Q: What does DFT-r2SCAN give for Nb2W (I4/mmm) (remark: metallic, and in good metals electrons carry most of the heat)?
A: The electronic part of the thermal conductivity at 300 K derived from the electrical resistivity via the W–F law is 61 W/m-K, the B/G is 4.84, the longitudinal sound velocity vL is 4.76 km/s, the transverse speed of sound is 1.91 km/s, the average sound speed v_avg is 2.17 km/s, the θ_Debye is 250 K and the κ_min is 0.72 W/m-K.

Task: estimate the r²SCAN+rVV10 result for Cs2Mg2SnTe4 (C2/m).
Answer: ⟨V_Bader⟩(Cs) 40.3 Å^3, ⟨V_Bader⟩(Mg) 7.4 Å^3, ⟨V_Bader⟩(Sn) 26.6 Å^3 and ⟨V_Bader⟩(Te) 53.4 Å^3

Task: estimate the DFT-r2SCAN result for MgZr3Zn2 (P4/mmm).
Answer: mean atoms-in-molecules (AIM) charge on Zr 0.49 e and mean atoms-in-molecules (AIM) charge on Zn -1.23 e

Task: estimate the r²SCAN+rVV10 result for Ca2SnSe4 (Pbam).
Answer: Sn–Se nearest-neighbor distance 2.62 angstrom and Ca–Se nearest-neighbor distance 2.93 angstrom

Task: estimate the DFT-r2SCAN result for CsCl-type CaHg (Pm-3m).
Answer: elastic constant C11 62.1 GPa, elastic constant C12 32.1 GPa and elastic constant C44 30.7 GPa

Task: estimate the DFT-HSE06 result for YAgUS4 (Imma).
Answer: computed Eg (direct) 1.84 eV

Q: What does r²SCAN+rVV10 give for TlAuS (Pmma)?
A: The mean atoms-in-molecules (AIM) charge on Tl is 0.59 e, the mean atoms-in-molecules (AIM) charge on Au is 0.00 e and the mean atoms-in-molecules (AIM) charge on S is -0.59 e.

Q: What does r²SCAN+rVV10 give for KAgHg2Cl8 (P-1)?
A: The Ag–Cl nearest-neighbor distance is 2.32 angstrom, the Hg–Cl nearest-neighbor distance is 2.32 angstrom and the K–Cl nearest-neighbor distance is 3.00 angstrom.

Q: What does DFT-r2SCAN give for Sc2Rh5Ga (Pbam)?
A: The reflectance trough wavelength is 650 nm and the reflectance R(λ_dip) is 46 %.

Q: What does r²SCAN+rVV10 give for Cs2CoPd2S4 (Fmmm)?
A: The mean atoms-in-molecules (AIM) charge on Cs is 0.80 e, the mean atoms-in-molecules (AIM) charge on Co is 0.66 e, the mean atoms-in-molecules (AIM) charge on Pd is 0.25 e and the mean atoms-in-molecules (AIM) charge on S is -0.69 e.

Q: What does DFT-r2SCAN give for Sc4CoRh2Au (R-3m)?
A: The largest sphere-integrated spin magnetisation is 1.52 μ_B.

Q: What does r²SCAN+rVV10 give for Ba2In2As3 (C2/m)?
A: The plasma frequency ωp is 0.63 eV, the root mean square (RMS) electron velocity on the Fermi surface is 2.63 ×10⁵ m/s, the electrical resistivity times electron MFP is 376 ×10⁻¹⁶ Ω m², the min. plasma freq. is 0.47 eV, the maximum plasma frequency is 0.74 eV and the ρλ product along the best axis is 278 ×10⁻¹⁶ Ω m².

Q: What does r²SCAN+U give for CuCoIrO6 (P-1)?
A: The O 2p orbital occupancy per atom is 4.8 and the normalized first moment of the occupied O 2p projected density of states about EF is -3.76 eV.

Task: estimate the DFT-r2SCAN result for Ce5Si3 (I4/mcm).
Answer: cell volume per atom 25 Å³/atom

Q: What does DFT-r2SCAN give for Mg4VRh5 (P4/mmm)?
A: The R(450 nm) is 53 %, the R(550 nm) is 56 %, the R(633 nm) is 57 % and the R(650 nm) is 58 %.

Q: What does DFT-r2SCAN give for CaNi2Ge (Pmmn)?
A: The unscreened intraband plasma energy is 4.16 eV, the minimum unscreened ħω_p over polarizations is 1.38 eV, the lowest plasmon energy is 13.54 eV, the localized surface plasmon resonance quality factor −ε1/ε2 at 633 nm is 0.09, the solar absorptance αs (opaque) is 44 % and the visible transmittance T_vis at a film thickness of 10 nm is 33 %.

Task: estimate the r²SCAN shifted to the HSE06 gap result for SrGa2O4 (I-42d).
Answer: ordinary index no at 589 nm (E ⊥ c) 1.82 and c-axis refractive index at 589 nm 1.83

Q: What does DFT-r2SCAN give for BaAgAlF6 (P312)?
A: The dE_g/dP is 8.2 meV/GPa, the computed ∂Eg/∂(ln V) is -0.44 eV, the computed dE_g^dir/d ln V is -0.59 eV and the modulus of hydrostatic compression is 53.7 GPa.

Task: estimate the r²SCAN+U result for BaCr2(P2O7)2 (P-1).
Answer: Ba 5p orbital occupancy per atom 6.0, band center ε_5p − E_VBM of occupied Ba states -11.04 eV, Cr 3d orbital occupancy per atom 4.0, band center ε_3d − E_VBM of occupied Cr states -2.12 eV, P 3p orbital occupancy per atom 1.1 and band center ε_3p − E_VBM of occupied P states -5.97 eV

Q: What does r²SCAN with spin–orbit coupling give for K2Cu2HfS4 (C2/m)?
A: The magnitude of the valence-band spin splitting is 0.00 meV, the spin-splitting parameter α of the valence band is 0.00 eV Å, the spin splitting ΔCB is 0.00 meV and the conduction-band spin-splitting coefficient α is 0.00 eV Å.

Q: What does DFT-r2SCAN give for CeAlSi2 (P-3m1)?
A: The Ce 5d orbital occupancy per atom is 2.4, the normalized first moment of the occupied Ce 5d projected density of states about EF is -2.69 eV, the Ce 4f orbital occupancy per atom is 1.1, the normalized first moment of the occupied Ce 4f projected density of states about EF is -0.43 eV, the Al 3p orbital occupancy per atom is 1.9 and the normalized first moment of the occupied Al 3p projected density of states about EF is -4.77 eV.

Task: estimate the DFT-r2SCAN result for Cs2SnF6 (P-3m1).
Answer: formation energy -3.0 eV per atom

Q: What does DFT-r2SCAN give for SrZnGe (P6_3/mmc)?
A: The ⟨V_Bader⟩(Sr) is 20.3 Å^3, the ⟨V_Bader⟩(Zn) is 21.5 Å^3 and the ⟨V_Bader⟩(Ge) is 31.9 Å^3.

Task: estimate the DFT-r2SCAN result for BaCo2Si2 (I4/mmm) (remark: metallic, and in good metals electrons carry most of the heat).
Answer: Wiedemann–Franz estimate of the electron thermal conductivity in PBEsol at 300 K 37 W/m-K, B/G 1.46, longitudinal sound velocity vL 5.19 km/s, transverse speed of sound 3.11 km/s, average sound speed v_avg 3.44 km/s, θ_Debye 386 K and κ_min 0.90 W/m-K

Task: estimate the DFT-r2SCAN result for Tl2SeO4 (P212121).
Answer: Se–O nearest-neighbor distance 1.65 angstrom and Tl–O nearest-neighbor distance 2.68 angstrom

Task: estimate the DFT-r2SCAN result for Zr5Rh4Cu (P4/mmm).
Answer: Zr–Rh nearest-neighbor distance 2.82 angstrom and Zr–Cu nearest-neighbor distance 2.83 angstrom

Q: What does DFT-r2SCAN give for WIr2Pt4 (C2/m)?
A: The elastic constant C46 is 4.4 GPa.

Task: estimate the DFT-r2SCAN result for Sc4Pt9Al24 (P-1).
Answer: ρλ along the worst axis 59.1 ×10⁻¹⁶ Ω m²

Task: estimate the DFT-HSE06 result for FeNiRh2 (P4/mmm).
Answer: computed Eg 0.0 eV

Q: What does DFT-r2SCAN give for La2Ni3In5 (Cmc21)?
A: The D(EF) is 0.62 per eV per atom.

Task: estimate the DFT-r2SCAN result for NiRhO4 (Cmmm).
Answer: average spin moment per Ni atom including induced moments 0.84 μ_B and average spin moment per Rh atom including induced moments 1.08 μ_B

Task: estimate the DFT-r2SCAN result for CaScAuSn (F-43m).
Answer: Sn 5p orbital occupancy per atom 3.7 and normalized first moment of the occupied Sn 5p projected density of states about EF -2.45 eV